DFT results

Within r2SCAN, L12 Pd₃V (+1.5% uniaxial deformation along [111]) (remark: not the ground state) is found to have a near-Fermi-level density of states (DOS, window half-width ≈ 0.2 eV) of 0.876 states/eV per atom, a mean Fermi velocity ⟨v_F⟩ of 2.926 10⁵ m/s, a spin polarization around the Fermi energy of 59.17 %, a max. atomic spin moment m_s of 1.726 μ_B, a ΔE vs. the undeformed cell of 2.983 meV per atom and a uniaxial stress (+ tensile, − compressive) of 4.119 GPa.
Zr3S4Te2 (space group P3m1) was studied in rVV10, where its near-Fermi-level density of states (DOS, window half-width ≈ 0.2 eV) equals 0.285 states/eV per atom, its G_VRH equals 19.72 GPa, its Hill-averaged Young's modulus equals 49.44 GPa, its stiffness matrix element C11 equals 95.62 GPa, its stiffness matrix element C12 equals 22.03 GPa and its stiffness matrix element C13 equals 12.67 GPa.